{"compound": "Pb3Po2I2", "space_group": "C2/m", "method": "r2SCAN+rVV10", "mean Bader charge on lead atoms [e]": 0.74, "mean Bader charge on polonium atoms [e]": -0.58, "mean Bader charge on iodine atoms [e]": -0.53}
{"compound": "CdZnS2", "space_group": "Pmc21", "method": "r2SCAN", "mean Bader charge on cadmium atoms [e]": 0.94, "mean Bader charge on zinc atoms [e]": 0.97, "mean Bader charge on sulfur atoms [e]": -0.96}